DFT results

Crystal  Symmetry  Method  Cohesive energy [eV per atom]
LaAu2Ge2  I4/mmm  r2SCAN+rVV10  4.65